r2SCAN gives ScAl3 (R-3m) a plasma frequency of 4.14 eV, a rms Fermi velocity of 6.25 ×10⁵ m/s, a resistivity times mean free path of 19.2 ×10⁻¹⁶ Ω m², a lowest plasma frequency of 3.77 eV, a highest plasma frequency of 4.32 eV and a resistivity times mean free path along best axis of 17.8 ×10⁻¹⁶ Ω m².
r2SCAN gives Ca2TiIr4Si3 (P-4m2) a plasma frequency of 3.22 eV, a rms Fermi velocity of 4.09 ×10⁵ m/s, a resistivity times mean free path of 19.9 ×10⁻¹⁶ Ω m², a lowest plasma frequency of 2.04 eV, a highest plasma frequency of 3.66 eV and a resistivity times mean free path along best axis of 15.3 ×10⁻¹⁶ Ω m².
r2SCAN predicts that Ca3Mg8Zn3 (Immm) has a plasma frequency of 4.79 eV, a rms Fermi velocity of 6.38 ×10⁵ m/s, a resistivity times mean free path of 14.4 ×10⁻¹⁶ Ω m², a lowest plasma frequency of 4.19 eV, a highest plasma frequency of 5.26 eV and a resistivity times mean free path along best axis of 12.2 ×10⁻¹⁶ Ω m².
r2SCAN predicts that LaRhGa5 (P4/mmm, No. 123) has a plasma frequency of 4.96 eV, a rms Fermi velocity of 7.71 ×10⁵ m/s, a resistivity times mean free path of 16.2 ×10⁻¹⁶ Ω m², a lowest plasma frequency of 4.06 eV, a highest plasma frequency of 5.35 eV and a resistivity times mean free path along best axis of 14.0 ×10⁻¹⁶ Ω m².
r2SCAN gives LaYNi2 (Amm2, No. 38) a plasma frequency of 3.98 eV, a rms Fermi velocity of 4.29 ×10⁵ m/s, a resistivity times mean free path of 13.9 ×10⁻¹⁶ Ω m², a lowest plasma frequency of 3.08 eV, a highest plasma frequency of 4.51 eV and a resistivity times mean free path along best axis of 11.2 ×10⁻¹⁶ Ω m².
r2SCAN predicts that MgCoSb (R-3m, No. 166) has a plasma frequency of 2.80 eV, a rms Fermi velocity of 3.42 ×10⁵ m/s, a resistivity times mean free path of 23.4 ×10⁻¹⁶ Ω m², a lowest plasma frequency of 2.76 eV, a highest plasma frequency of 2.87 eV and a resistivity times mean free path along best axis of 22.5 ×10⁻¹⁶ Ω m².
r2SCAN+rVV10 gives Sr2CaRh (Cmcm, No. 63) a plasma frequency of 2.85 eV, a rms Fermi velocity of 4.13 ×10⁵ m/s, a resistivity times mean free path of 26.3 ×10⁻¹⁶ Ω m², a lowest plasma frequency of 2.58 eV, a highest plasma frequency of 3.31 eV and a resistivity times mean free path along best axis of 19.6 ×10⁻¹⁶ Ω m².
r2SCAN predicts that Ca12AuZn6 (Im-3, No. 204) has a plasma frequency of 2.14 eV, a rms Fermi velocity of 2.63 ×10⁵ m/s and a resistivity times mean free path of 31.9 ×10⁻¹⁶ Ω m².
r2SCAN predicts that La6Ge2C (P2_1/c, No. 14) has a plasma frequency of 1.05 eV, a rms Fermi velocity of 1.65 ×10⁵ m/s, a resistivity times mean free path of 82.6 ×10⁻¹⁶ Ω m², a lowest plasma frequency of 0.93 eV, a highest plasma frequency of 1.15 eV and a resistivity times mean free path along best axis of 73.6 ×10⁻¹⁶ Ω m².
r2SCAN predicts that Sc5Mg2Ir2In (P4/mbm) has a plasma frequency of 2.92 eV, a rms Fermi velocity of 3.01 ×10⁵ m/s, a resistivity times mean free path of 19.8 ×10⁻¹⁶ Ω m², a lowest plasma frequency of 2.63 eV, a highest plasma frequency of 3.44 eV and a resistivity times mean free path along best axis of 18.2 ×10⁻¹⁶ Ω m².
r2SCAN predicts that Sc4As3Te (Cmmm, No. 65) has a plasma frequency of 3.59 eV, a rms Fermi velocity of 6.35 ×10⁵ m/s, a resistivity times mean free path of 24.4 ×10⁻¹⁶ Ω m², a lowest plasma frequency of 3.43 eV, a highest plasma frequency of 3.78 eV and a resistivity times mean free path along best axis of 22.5 ×10⁻¹⁶ Ω m².
r2SCAN predicts that ZrRh4Zn2Sn (P4/mmm) has a plasma frequency of 3.28 eV, a rms Fermi velocity of 5.69 ×10⁵ m/s, a resistivity times mean free path of 28.0 ×10⁻¹⁶ Ω m², a lowest plasma frequency of 3.11 eV, a highest plasma frequency of 3.59 eV and a resistivity times mean free path along best axis of 19.6 ×10⁻¹⁶ Ω m².
r2SCAN gives Y6PS5 (C2/m, No. 12) a plasma frequency of 4.89 eV, a rms Fermi velocity of 7.09 ×10⁵ m/s, a resistivity times mean free path of 15.6 ×10⁻¹⁶ Ω m², a lowest plasma frequency of 4.54 eV, a highest plasma frequency of 5.18 eV and a resistivity times mean free path along best axis of 14.2 ×10⁻¹⁶ Ω m².
r2SCAN predicts that NiCu (I4_1/amd, No. 141) has a plasma frequency of 5.80 eV, a rms Fermi velocity of 3.53 ×10⁵ m/s, a resistivity times mean free path of 8.10 ×10⁻¹⁶ Ω m², a lowest plasma frequency of 5.75 eV, a highest plasma frequency of 5.83 eV and a resistivity times mean free path along best axis of 7.51 ×10⁻¹⁶ Ω m².
r2SCAN+rVV10 gives Ba5Zn3 (P4/mmm, No. 123) a plasma frequency of 3.41 eV, a rms Fermi velocity of 4.21 ×10⁵ m/s, a resistivity times mean free path of 18.7 ×10⁻¹⁶ Ω m², a lowest plasma frequency of 2.68 eV, a highest plasma frequency of 3.72 eV and a resistivity times mean free path along best axis of 15.3 ×10⁻¹⁶ Ω m².
r2SCAN gives Y4Ga2Si5 (P2/m, No. 10) a plasma frequency of 3.73 eV, a rms Fermi velocity of 6.41 ×10⁵ m/s, a resistivity times mean free path of 23.9 ×10⁻¹⁶ Ω m², a lowest plasma frequency of 3.24 eV, a highest plasma frequency of 4.52 eV and a resistivity times mean free path along best axis of 18.1 ×10⁻¹⁶ Ω m².
r2SCAN predicts that Mg2RhAg2 (Cmmm, No. 65) has a plasma frequency of 5.88 eV, a rms Fermi velocity of 9.42 ×10⁵ m/s, a resistivity times mean free path of 14.0 ×10⁻¹⁶ Ω m², a lowest plasma frequency of 5.63 eV, a highest plasma frequency of 6.23 eV and a resistivity times mean free path along best axis of 13.8 ×10⁻¹⁶ Ω m².
r2SCAN gives La5Fe2B6 (R-3m, No. 166) a plasma frequency of 1.30 eV, a rms Fermi velocity of 1.62 ×10⁵ m/s, a resistivity times mean free path of 50.0 ×10⁻¹⁶ Ω m², a lowest plasma frequency of 1.27 eV, a highest plasma frequency of 1.34 eV and a resistivity times mean free path along best axis of 45.5 ×10⁻¹⁶ Ω m².
r2SCAN predicts that YGeS (P4/nmm, No. 129) has a plasma frequency of 5.53 eV, a rms Fermi velocity of 8.97 ×10⁵ m/s, a resistivity times mean free path of 17.0 ×10⁻¹⁶ Ω m², a lowest plasma frequency of 1.18 eV, a highest plasma frequency of 6.72 eV and a resistivity times mean free path along best axis of 11.7 ×10⁻¹⁶ Ω m².
r2SCAN gives FeAuSn2 (P-3m1, No. 164) a plasma frequency of 5.24 eV, a rms Fermi velocity of 7.26 ×10⁵ m/s, a resistivity times mean free path of 14.1 ×10⁻¹⁶ Ω m², a lowest plasma frequency of 4.12 eV, a highest plasma frequency of 5.71 eV and a resistivity times mean free path along best axis of 12.1 ×10⁻¹⁶ Ω m².
r2SCAN gives MnFe (Pmma, No. 51) a plasma frequency of 2.17 eV, a rms Fermi velocity of 2.10 ×10⁵ m/s, a resistivity times mean free path of 25.7 ×10⁻¹⁶ Ω m², a lowest plasma frequency of 1.76 eV, a highest plasma frequency of 2.41 eV and a resistivity times mean free path along best axis of 21.5 ×10⁻¹⁶ Ω m².
r2SCAN gives Ca3Au7Si2 (P2/m, No. 10) a plasma frequency of 4.28 eV, a rms Fermi velocity of 6.81 ×10⁵ m/s, a resistivity times mean free path of 19.5 ×10⁻¹⁶ Ω m², a lowest plasma frequency of 3.42 eV, a highest plasma frequency of 4.73 eV and a resistivity times mean free path along best axis of 16.3 ×10⁻¹⁶ Ω m².
r2SCAN predicts that GdMn2Ge2 (I4/mmm) has a plasma frequency of 2.32 eV, a rms Fermi velocity of 2.75 ×10⁵ m/s, a resistivity times mean free path of 26.7 ×10⁻¹⁶ Ω m², a lowest plasma frequency of 2.05 eV, a highest plasma frequency of 2.45 eV and a resistivity times mean free path along best axis of 23.5 ×10⁻¹⁶ Ω m².
r2SCAN gives Sc3IrO (Pm-3m, No. 221) a plasma frequency of 4.62 eV, a rms Fermi velocity of 3.61 ×10⁵ m/s and a resistivity times mean free path of 8.75 ×10⁻¹⁶ Ω m².